Compound & Space group & Case & Functional & Remark & Electron affinity (EA) [eV] \\
\hline
α-arsenic telluride (100) surface & - & 7.0 Å film & HSE06@PBE & - & 4.1 \\
rock-salt magnesium selenide (110) surface & Fm-3m, cubic & 11.7 Å film & vdW-DF & - & 3.9 \\
barium sulfide (BaS) & - & thin film exposing the (110) face, about 11 Å thick, with Pb for the outermost Ba & HSE06@PBE & - & 4.4 \\
chalcopyrite-type zinc silicon phosphide (110) surface & - & 9.5 Å film & DFT-PBEsol & - & 4.7 \\
CaSrPBr (110) surface & P4/mmm, tetragonal & 9.2 Å film & PBEsol+D3(BJ) & - & 2.8 \\
HfTe5 & - & S substituting for Te (next to 2 Hf and 1 Te) in a sheet, 3.33% S & DFT-PBE & doubtful: the k-points may have missed a band edge, or a crossing of bands & 4.3 \\
GaAlP2 & P3m1 & (11-20) surface, 5.8 Å film & LAK & - & 4.4 \\
CuPt-ordered GaInAs2 (11-20) surface & - & 6.2 Å film & DFT-PBE & - & 4.3 \\
GeSb2SeTe3 & - & two-dimensional structure & DFT (LDA) & doubtful & 4.1 \\
GeSi3 & Pmc21 & (010) surface, 20.1 Å film, hydrogen-capped & SCAN & - & 3.7 \\
Ge3SSeTe (010) surface & Cm, monoclinic & 6.0 Å film & DFT-PBE & - & 4.4 \\
Ge2SSe & P21/m & sheet, 4 layers & WC & - & 3.7 \\